Simulation summary

LDA predicts that InB3N2As2 in R3m (remark: doubtful: it includes the strain energy of another functional's geometry) has an enthalpy of formation of -0.2 eV atom⁻¹.

PBEsol+D3(BJ) gives Li₂LaIn in Fm3̄m (constrained to the Li₂MgIn lattice) a D(E) averaged from about 0.2 eV below to about 0.2 eV above E_F of 0.209 states/eV per atom and a mean Fermi speed of 4.047 10⁵ m/s.

r²SCAN gives an atomically thin sheet of SnSe an ionization potential of 4.7 eV.

rev-vdW-DF2 predicts that WMoSe₄ in Pmma (remark: doubtful) has an effective mass of electrons of 0.67 mₑ.